Calculated properties

| Formula | Symmetry | Method | Remark | Result |
|---|---|---|---|---|
| Zr2Pt2GaSb | I-42d, #122 | r²SCAN | signs depend on the cell's orientation | d14 coefficient -2.8 pC/N; d36 coefficient -2.4 pC/N |
| BaSrMgTeO6 | F-43m | r²SCAN | signs depend on the cell's orientation | d14 coefficient -3.0 pC/N |
| MgZnS2 | Pmc21 | r²SCAN | signs depend on the cell's orientation | d15 coefficient -8.5 pC/N; d24 coefficient -6.8 pC/N; d31 coefficient -2.5 pC/N; d32 coefficient -3.3 pC/N; d33 coefficient 5.6 pC/N |
| BaPtTeO6 | P312, #149 | r²SCAN | signs depend on the cell's orientation | d14 coefficient -4.8 pC/N; d22 coefficient -3.7 pC/N |
| Te2SO7 | Pmn21, #31 | r2SCAN+rVV10 and r2SCAN | signs depend on the cell's orientation | d15 coefficient -24.6 pC/N; d24 coefficient 16.0 pC/N; d31 coefficient -5.5 pC/N; d32 coefficient 1.3 pC/N; d33 coefficient 36.2 pC/N |
| YRhTe | F-43m, #216 | r²SCAN | signs depend on the cell's orientation | d14 coefficient 2.4 pC/N |
| Lu15YO24 | C2, #5 | r²SCAN | signs depend on the cell's orientation | d34 coefficient 0.0 pC/N; d36 coefficient -0.1 pC/N |
| AgMgGaTe3 | Cm, #8 | r2SCAN+rVV10 and r2SCAN | signs depend on the cell's orientation | d11 coefficient 2.5 pC/N; d12 coefficient -1.4 pC/N; d13 coefficient -1.1 pC/N; d15 coefficient 1.0 pC/N; d24 coefficient -3.4 pC/N; d26 coefficient -6.2 pC/N |
| Cu2In2O5 | Pna21 | r2SCAN and HSE06 | signs depend on the cell's orientation | d15 coefficient 0.0 pC/N; d24 coefficient 0.2 pC/N; d31 coefficient -0.4 pC/N; d32 coefficient 0.0 pC/N; d33 coefficient 0.0 pC/N |
| CaMg2BiP | P3m1 | r2SCAN+rVV10 and r2SCAN | signs depend on the cell's orientation | d15 coefficient -2.6 pC/N; d22 coefficient 1.5 pC/N; d31 coefficient -0.4 pC/N; d33 coefficient 0.1 pC/N |
| Mg3In2Se6 | R3 | r2SCAN+rVV10 and r2SCAN | signs depend on the cell's orientation | d11 coefficient -0.5 pC/N; d14 coefficient 1.4 pC/N; d15 coefficient -10.6 pC/N; d22 coefficient 0.1 pC/N; d31 coefficient -5.2 pC/N; d33 coefficient 8.6 pC/N |
| Zn2Al2S5 | P21, #4 | r²SCAN | signs depend on the cell's orientation | d34 coefficient 5.1 pC/N; d36 coefficient 0.5 pC/N |
| V4O5(AsO4)2 | P1, #1 | r2SCAN and HSE06 | signs depend on the cell's orientation | d11 coefficient -2.6 pC/N; d12 coefficient 1.9 pC/N; d13 coefficient 1.6 pC/N; d14 coefficient -4.6 pC/N; d15 coefficient 1.0 pC/N; d16 coefficient 4.0 pC/N |
| BaAg2SiSe3S | P1, #1 | r2SCAN+rVV10 and r2SCAN | signs depend on the cell's orientation | d11 coefficient 3.8 pC/N; d12 coefficient -2.9 pC/N; d13 coefficient 0.5 pC/N; d14 coefficient 3.2 pC/N; d15 coefficient -0.7 pC/N; d16 coefficient -3.8 pC/N |
| ZnIn2Se2S2 | C2, #5 | r2SCAN+rVV10 and r2SCAN | signs depend on the cell's orientation | d34 coefficient 6.1 pC/N; d36 coefficient -2.7 pC/N |
| MgV4O8 | Pm, #6 | r2SCAN+U and HSE06 | signs depend on the cell's orientation | d31 coefficient -3.6 pC/N; d32 coefficient -4.7 pC/N; d33 coefficient 7.0 pC/N; d35 coefficient -0.6 pC/N |
| BaSr11Al4O16F4 | P422, #89 | r²SCAN | signs depend on the cell's orientation | d14 coefficient 0.5 pC/N |
| In7IrVO8 | F-43m | r2SCAN+U and HSE06 | signs depend on the cell's orientation | d14 coefficient -11.3 pC/N |
| In7GeIrO8 | F-43m, #216 | r²SCAN | signs depend on the cell's orientation | d14 coefficient -12.1 pC/N |
| Nb2P4O15 | P21 | r²SCAN | signs depend on the cell's orientation | d14 coefficient 0.4 pC/N; d16 coefficient -0.2 pC/N; d21 coefficient -0.2 pC/N; d22 coefficient 1.6 pC/N; d23 coefficient -0.1 pC/N; d25 coefficient -0.2 pC/N |
| ScGa3N4 | Cm | r²SCAN | signs depend on the cell's orientation | d11 coefficient -2.4 pC/N; d12 coefficient 1.3 pC/N; d13 coefficient 0.6 pC/N; d15 coefficient -8.1 pC/N; d24 coefficient 4.9 pC/N; d26 coefficient 2.5 pC/N |
| GaAlSe3 | Cc | r2SCAN+rVV10 and r2SCAN | signs depend on the cell's orientation | d31 coefficient 0.1 pC/N; d32 coefficient -0.2 pC/N; d33 coefficient 0.3 pC/N; d35 coefficient -0.3 pC/N |
| Cu2Al2Te3S | C2, #5 | r2SCAN+rVV10 and r2SCAN | signs depend on the cell's orientation | d34 coefficient 1.6 pC/N; d36 coefficient -0.1 pC/N |
| TlZnAsO4 | P21 | r²SCAN | signs depend on the cell's orientation | d34 coefficient -4.9 pC/N; d36 coefficient -0.5 pC/N |